ZrSc3N4 [Pm-3m], carbon replacing nitrogen (CN) (next to 6 Sc), 1-in-16 replacement; revTPSS (remark: doubtful: it includes the strain energy of another functional's geometry); substitution energy 2.74 eV
epsilon-Fe5Al8, platinum replacing iron (PtFe) (12-fold site), 1-in-10 replacement; GGA-PBEsol; substitution energy -0.79 eV
ordered Rb1.5K0.5ZnGe [Pm], barium replacing rubidium (BaRb) (site 3 of 3), 1-in-12 replacement; HSE (remark: doubtful: it includes the strain energy of another functional's geometry); substitution energy -0.27 eV
ordered Hf0.5Zr0.5Ta2 [F-43m], vanadium replacing hafnium, 1-in-4 replacement; r²SCAN (remark: doubtful); substitution energy 0.77 eV
Mn2IrCo2PtAl2 [P-4m2], iron replacing cobalt (FeCo) (site 1 of 2), 1-in-8 replacement; PET-OMat-S (machine-learned potential); substitution energy 0.38 eV
LaIr2SnGe [Cmme], platinum replacing iridium (PtIr) (5-fold site), 1-in-12 replacement; r²SCAN; substitution energy -0.77 eV
Y4Ge2N [I4/mmm], silicon replacing germanium (SiGe), 1-in-10 replacement; MACE-MPA-0 (machine-learned potential); substitution energy 0.16 eV
HgZn2S2Se [P3m1], magnesium replacing mercury (MgHg), 1-in-4 replacement; PET-OMat-S (machine-learned potential); substitution energy -2.68 eV
stannite Cu2HgSnS4, silver replacing mercury (AgHg), 1-in-4 replacement; HSE (remark: doubtful: it includes the strain energy of another functional's geometry); substitution energy 0.68 eV
CaSc2O4 [Cmcm], cadmium replacing calcium (CdCa), 1-in-6 replacement; r2SCAN+rVV10; substitution energy 4.34 eV
rhombohedral BiAlO3 [R3c], phosphorus replacing aluminum (PAl), 1-in-8 replacement; vdW-DF2 (remark: doubtful: it includes the strain energy of another functional's geometry); substitution energy 6.06 eV
In3Ga4As2Sb5 [P1], germanium replacing arsenic (GeAs) (next to 3 Ga and 1 In), 1-in-4 replacement; AM05 (remark: doubtful: it includes the strain energy of another functional's geometry); substitution energy 0.77 eV
Ta2NbWS8 [Pmm2], bromine replacing sulfur (BrS) (site 4 of 4), 1-in-32 replacement; MS-PBEl (remark: doubtful: it includes the strain energy of another functional's geometry); substitution energy 0.00 eV
ordered Cs0.5K0.5O [C2/c], strontium replacing potassium (SrK), 1-in-8 replacement; DFT-LDA (remark: doubtful: it includes the strain energy of another functional's geometry); substitution energy -0.15 eV
Al3PAsSb [C2221], gallium replacing aluminum (GaAl) (next to 2 P and 2 Sb), 1-in-12 replacement; GAM; substitution energy -0.90 eV
HfRuCoAl [F-43m], gallium replacing aluminum (GaAl), 1-in-8 replacement; rev-vdW-DF2 (remark: doubtful: it includes the strain energy of another functional's geometry); substitution energy 0.47 eV
NbIr3 [Pm-3m], iron replacing niobium (FeNb), 1-in-8 replacement; r2SCAN+rVV10; substitution energy 2.31 eV
SrAuAg2 [R3m], magnesium replacing silver (MgAg) (10-fold site), 1-in-16 replacement; r2SCAN-L (remark: doubtful: it includes the strain energy of another functional's geometry); substitution energy 0.00 eV
CaScCuSe3 [Cmcm], platinum replacing copper (PtCu), 1-in-6 replacement; GGA-PBEsol; substitution energy 0.81 eV
Ni7Au2 [P-31m], copper replacing nickel (CuNi) (next to 6 Au and 6 Ni), 1-in-21 replacement; HSE (remark: doubtful: it includes the strain energy of another functional's geometry); substitution energy 0.37 eV
orthorhombic Ba2SiO4 [Pnma], antimony replacing silicon (SbSi), 1-in-4 replacement; r2SCAN+D4 (remark: doubtful: it includes the strain energy of another functional's geometry); substitution energy 6.94 eV
TiWP2 [P-3m1], molybdenum replacing tungsten (MoW), 1-in-9 replacement; PET-OMAD-S (machine-learned potential); substitution energy -0.43 eV
Zn2SiO4 [I-42d], tungsten replacing silicon (WSi), 1-in-4 replacement; GGA-PBEsol; substitution energy 5.50 eV
L21 TaCo2Al, nickel replacing cobalt (NiCo), 1-in-16 replacement; GGA-PBEsol; substitution energy 0.15 eV
LiZrPdAl [F-43m], sodium replacing lithium (NaLi), 1-in-8 replacement; GGA-PBEsol; substitution energy 1.60 eV
CsRb2Au3As2 [R-3m], silver replacing gold (AgAu), 1-in-12 replacement; r²SCAN; substitution energy 0.33 eV
MgPb6S7 [P-1], phosphorus replacing sulfur (PS) (site 4 of 4), 1-in-14 replacement; r²SCAN; substitution energy 2.27 eV
Ga3Al2BAs6 [P1], germanium replacing aluminum (GeAl) (site 1 of 2), 1-in-4 replacement; r2SCAN+D3(BJ)+SOC (remark: doubtful: it includes the strain energy of another functional's geometry); substitution energy 1.87 eV
monoclinic As2Se3, antimony replacing selenium (SbSe) (site 2 of 3), 1-in-24 replacement; r2SCAN+rVV10 (remark: doubtful: it includes the strain energy of another functional's geometry); substitution energy 1.19 eV
Ba2AgCu [Pmc21], lanthanum replacing barium (LaBa) (next to 4 Ag and 3 Cu), 1-in-16 replacement; r²SCAN; substitution energy 0.21 eV
HfZrZn4 [F-43m], Al substituting for Zn, 1 in 16; PET-MAD-S 1.6 (machine-learned potential); substitution energy -0.54 eV
Ru5PdGa6 [C2/m], Pb substituting for Ga (next to 6 Ga, 1 Pd and 7 Ru), 1 in 12; optPBE-vdW (remark: doubtful: it includes the strain energy of another functional's geometry); substitution energy 2.16 eV